{"formula": "lanthanum thulium osmium telluride LaTm₄OsTe₄", "sg": "I4/mmm", "xc": "r2SCAN+rVV10", "average volume per atom [Å^3/atom]": 27.5}
{"formula": "ZrCu5", "sg": "F-43m", "xc": "r2SCAN", "total magnetic moment per atom [μB per atom]": 0.00}
{"formula": "MnScB₃C", "sg": "Pbam", "xc": "r2SCAN", "shear modulus [GPa]": 189, "modulus of elasticity [GPa]": 445}
{"formula": "V-Zn-Sn compound V₂ZnSn₂", "sg": "C2/m", "xc": "r2SCAN", "average volume per atom [Å^3/atom]": 20.5}
{"formula": "Co-Pd-Zn compound Co₂Pd₃Zn₄", "sg": "P3̄m1", "xc": "r2SCAN", "enthalpy of formation [eV/atom]": -0.31}
{"formula": "gallium aluminum phosphide GaAlP₂", "sg": "P4̄m2", "xc": "r2SCAN", "shear modulus [GPa]": 54, "modulus of elasticity [GPa]": 136}
{"formula": "barium ruthenium oxide Ba₃RuO₅", "sg": "P4/ncc", "xc": "r2SCAN", "volumetric mass density [g/cm^3]": 6.03, "energy relative to competing phases [meV/atom]": 151, "crystal binding energy relative to isolated atoms [eV/atom]": 5.21}
{"formula": "Cu2Au4O3", "sg": "C2", "xc": "r2SCAN", "remark": "the magnetic order is undecided", "maximum atomic magnetic moment μ_max [Bohr magnetons]": 0.92, "saturation magnetization [T]": 0.00, "magnitude of the spin polarization at the Fermi level [%]": 0.00, "min(E_non-FM) − EFM [meV per magnetic atom]": -28}
{"formula": "LaAl3Te6", "sg": "C2/c", "xc": "r2SCAN+rVV10", "volumetric mass density [g/cm^3]": 4.94}
{"formula": "Sn₄Na₁₅IO₁₈F₂", "sg": "P2", "xc": "r2SCAN+rVV10", "bulk modulus B [GPa]": 76}
{"formula": "WO₂I₂", "sg": "P3", "xc": "the learned potential PET-MAD, at its own relaxed structure and not DFT's", "mean atomic volume of the MLFF-optimized structure [Å^3/atom]": 29.59, "MLFF-predicted E_form after MLFF relaxation [eV/atom]": -1.274, "machine-learned force field energy above the hull of competing phases at MLFF-optimised geometries [meV/atom]": 66}
{"formula": "GeTeS", "sg": "Pmmn", "xc": "r2SCAN+rVV10", "volumetric mass density [g/cm^3]": 4.72, "energy relative to competing phases [meV/atom]": 115, "crystal binding energy relative to isolated atoms [eV/atom]": 3.32, "D(EF) [per eV per atom]": 0.29, "measured": "GeTeS (α): density = 5.1 g/cm³"}
{"formula": "MnCrBO4", "sg": "Pnma", "xc": "LDA+U, by the generalised Bloch theorem", "energy lowering from the most stable collinear to a spiral spin structure, calculated with generalised Bloch boundary conditions [meV per magnetic atom]": 0.0}
{"formula": "ruthenium osmium oxide RuOs₂O₆", "sg": "P4₂/mnm", "case": "double counting: following, bands: r2scan, kelvin: 600", "xc": "r2SCAN+DMFT at 600 K", "magnetic-ion contribution to the states at the poorer edge of the DMFT gap (0 if there is no gap or a wide band sets it) [%]": 0.00, "quasi-particle weight from dynamical mean-field theory": 0.96}
{"formula": "Pa2HfO7", "sg": "R-3m", "xc": "r2SCAN", "volumetric mass density [g/cm^3]": 9.82, "energy relative to competing phases [meV/atom]": 61, "crystal binding energy relative to isolated atoms [eV/atom]": 7.66}
{"formula": "scandium vanadium nitride ScVN₂", "sg": "I4₁/amd", "xc": "PBEsol", "bulk modulus B [GPa]": 248}
{"formula": "CrAlGeSe₅", "sg": "R3m", "xc": "r2SCAN+rVV10", "average volume per atom [Å^3/atom]": 22.6}
{"formula": "Ba-Zn-Bi compound Ba₃Zn₃Bi₄", "sg": "P6₃/mmc", "case": "spin polarization neglected", "xc": "r2SCAN", "enthalpy of formation [eV/atom]": -0.62}
{"formula": "europium cobalt carbide EuCo₂C₂", "sg": "I4/mmm", "xc": "r2SCAN", "calculated bandgap [eV]": 0.00}
{"formula": "ZnRb₅GeBr₃", "sg": "Cmcm", "xc": "PET-MAD, harmonic, on a structure that the potential relaxed and DFT didn't", "frequency of the softest zone-centre optic mode with a machine-learning interatomic potential (negative when imaginary) [1/cm]": -6, "ω_max(Γ) (MLIP, no LO-TO splitting) [1/cm]": 293, "lowest vibrational wavenumber among modes that double the unit cell (machine-learned force field, negative when imaginary) [1/cm]": -22, "wavenumber of the largest imaginary mode from a machine-learned force field (written as negative, 0 if absent) [1/cm]": -22, "MLIP maximum phonon frequency [1/cm]": 293}
{"formula": "gallium oxide Ga₂O₃", "sg": "Immm", "xc": "r2SCAN", "enthalpy of formation [eV/atom]": -1.97, "measured": "Ga2O3 (C2/m): formation enthalpy = -1089 kJ/mol, or -2.257 eV/atom (298.15 K)"}
{"formula": "titanium vanadium nitride Ti₃V₂N₅", "sg": "P2/c", "case": "(101) face", "xc": "r2SCAN", "specific surface energy [J/m^2]": 1.47}
{"formula": "calcium palladium zirconium oxide Ca₂PdZrO₆", "sg": "C2/m", "xc": "r2SCAN", "total magnetic moment per atom [μB per atom]": 0.00}
{"formula": "zinc gallium sulfide ZnGa₂S₄", "sg": "Fd3̄m", "xc": "PBEsol", "enthalpy of formation [eV/atom]": -0.67}